First-principles data

We ran r²SCAN+rVV10 on Bi₄Sn₂AuNi (R3̄m, #166) and found that its formation energy from the elements is 0.06 eV/atom.
We ran r²SCAN+rVV10 on Li3Ba2EuBi3 (P63/mcm) and found that its formation energy from the elements is -0.99 eV/atom.